Simulation summary

rVV10 gives antimony on the tellurium site (site 2 of 4) in SnGeBi4Te8 (P-1) (1 out of 16) an energy of substitution of 0.68 eV.